Computed values

| Formula | Space group | Theory | Remark | ΔE_mix vs. C2/m GeSi₅ and C2/m CSi₅ [meV atom⁻¹] |
|---|---|---|---|---|
| GeCSi₁₀ | No. 8 | PBE | doubtful: the cell and its end members may not have kept one structure | -76.38 |